Computed values

β-SiC, Cu_{i} defect, net charge +1 e / HSE06 / separation between the copper atom and each of its 4 nearest carbon atoms 1.96 Å / Cu–C bond-stretching stiffness for each of the 4 C atoms closest to Cu 10.1 eV/Å² / separation between the copper atom and each of its 6 nearest silicon atoms 2.29 Å / Cu–Si bond-stretching stiffness for each of the 6 Si atoms closest to Cu 6.0 eV/Å²